Simulation summary

formula & system & functional & remark & result \\
\hline
bare Ru(0001) & C atom (in C4H10AlO; bonded to 3 H and C; one of 2 alike) of reacted AlMe2(OiPr) (split into C4H10AlO (on Ru) and CH3 (on Ru)), coverage 0.99 per nm² & r2SCAN+rVV10 & other products may be lower & internuclear distance of the carbon-hydrogen bond 1.09 angstrom; length of the C–C bond 1.51 angstrom; perpendicular height above the outermost heavy atom of the adsorbate-free substrate 4.1 angstrom \\
amorphous SiO2 with 4.1 OH per nm² & reaction O-H* + O-AlEt2* → (O)2AlEt* + C2H6 (later ligand exchange; following O-H* + AlEt3 → O-AlEt2* + C2H6; the grafted Al is bonded to one O and one OH of the surface), 1.45 nm² cell & RPBE//r2SCAN+rVV10 & r2SCAN+rVV10 missed its lab check on barriers; a higher saddle may lie on the way; one patch of a glass that a learned potential made & ΔE‡ 0.62 eV; E$_{a}$,rev (from adsorbed products) 1.66 eV \\